Calculated properties

Within r2SCAN+rVV10, Bi2AgAc (P4/nmm, no. 129) is found to have a net spin moment of 0.00 μB/atom.
Within r2SCAN+rVV10, Ca3SiBr2 (C2/m, no. 12) is found to have a density ρ of 2.96 g/cm³, a decomposition energy (negative if stable) of 29 meV atom⁻¹ and a cohesive energy E_c of 3.81 eV per atom.
Zr3Ca2O8 (C2/m, no. 12) was studied in DFT (r2SCAN), where its net spin moment equals 0.00 μB/atom.
Al5Ag2 (R-3m, no. 166) was studied in DFT (r2SCAN), where its shear modulus equals 34 GPa and its Young's modulus (Y) equals 91 GPa.